| crystal | space group | system | functional | remark | result |
|---|---|---|---|---|---|
| BaSrIrGa(11$\bar{2}$0) slab | No. 160 | film 8.7 angstroms in thickness | r2SCAN+SOC | - | calculated band gap 0.0 eV |
| InSeO3F | P21/m | H substituting for O (2-fold site), 1 in 12 | DFT (PBEsol) | doubtful | calculated widest gap near the Fermi level 1.709 eV |
| YCrPt$_6$ | No. 123 | neutral Pt-site vacancy ($\mathrm{V_{Pt}}$) (next to 8 Pt and 4 Y), 32-atom supercell | r2SCAN meta-GGA | - | mean outward shift of the defect site's first shell of neighbours -0.026 Å; largest shift of a host atom 0.119 Å |
| TaRuAu | No. 107 | - | PET-OMAD-S (machine-learned potential) | - | volume 16 Å³ per atom |
| YCu3Ga2 | P63/mmc | - | r2SCAN+SOC | - | density of states within about 0.4 eV of the Fermi level 0.403 states/eV per atom |
| chalcocyanite (CuSO$_4$) | - | neutral Cu interstitial ($\mathrm{Cu_{i}}$), supercell size: 48 atoms, reference: pure elements | PET-OMat-S (machine-learned potential) | not the ground state | defect formation energy 0.3 eV |
| Sc$_2$SnN(10$\bar{1}$0) slab | No. 194 | film 14.1 angstroms in thickness | r2SCAN+SOC | - | density of states within about 0.2 eV of the Fermi level 0.521 states/eV per atom |
| T′-La2CuO4 | I4/mmm | C substituting for O (6-fold site), 1 in 20 | HSE06 hybrid DFT | doubtful: this method may have relaxed the cell to another structure than the given one | density of states within about 0.4 eV of the Fermi level 0.125 states/eV per atom |
| SrPd2Si2 | - | (100) film, about 8 Å thick | DFT (PBEsol) | - | work function 3.8 eV |
| Sr$_2$HfS$_4$ | No. 55 | - | HSE06 hybrid DFT | - | calculated band gap 2.4 eV |
| Ag5Cd | C2/m | - | MACE-MPA-0 (machine-learned potential) | - | volume 18 Å³ per atom |
| ordered In$_{0.25}$Ga$_{0.5}$Al$_{0.25}$Se | No. 156 | neutral Ga-on-In antisite defect ($\mathrm{Ga_{In}}$) (next to 1 Ga and 3 Se), 48-atom supercell | rVV10 | - | calculated widest gap near the Fermi level 0.431 eV; calculated gap between filled and empty levels 0.431 eV |
| ScOI | C2/m | sheet, 2 layers | r2SCAN+D3(BJ) | - | mean electron mass 1.17 electron masses |
| 2H-VS$_2$ | - | 2D sheet, 2-layer stack | r2SCAN+rVV10 | - | net moment 0.3 μB per atom |
| Cu$_{14}$ZnIn | No. 123 | neutral Cu-site vacancy ($\mathrm{V_{Cu}}$) (site 1 of 5), 32-atom supercell | DFT (PBEsol) | - | density of states within about 0.4 eV of the Fermi level 0.308 states/eV per atom |
| MgLa$_3$Al$_2$ | No. 123 | Zn incorporated on the Al sublattice ($\mathrm{Zn_{Al}}$), 1-in-8 replacement | MACE-MPA-0 (machine-learned potential) | - | substitution energy 0.1 eV |